DFT results

DFT-PBEsol predicts that antisite disorder in TiSi (Pnma) (long-range order parameter 0.50, where 1 is ordered and 0 random) (remark: the lattice partly rebuilt itself on relaxing; a cell changed shape, which a film might not allow) has a typical distance from Si to the nearest Si of 2.44 Å, a typical distance from Si to the nearest Ti of 2.52 Å and a typical distance from Ti to the nearest Ti of 2.79 Å.